Simulation summary

Task: estimate the DD-RSH-CAM result for a C dopant on a Te site in rhombohedral bismuth(III) telluride (6c site, 3 Bi and 2 Te neighbors at an average distance of 3.36 Å) (remark: this charge state isn't settled).
Answer: nearest-neighbour distance dNN of C (neighbour: Bi), charge -2 2.26 angstrom and off-center displacement of C (charge state -2) 0.70 angstrom